Q: What does ωB97X-D3(BJ) give for the homogeneous gas-phase protolytic reaction between In(CH3)2(OH) and H2O producing In(CH3)(OH)2 and CH4?
A: The In–C interatomic distance for the bond that reacts in the first reactant is 2.14 angstrom, the first-reactant Mayer bond order for the In–C bond that undergoes reaction is 1.04, the first reactant's Hirshfeld charge on indium is 0.65 e, the reacting H-O bond distance in reactant 2 is 0.96 angstrom and the Mayer bond order (MBO) of the reactive H–O bond in the second reactant is 1.00.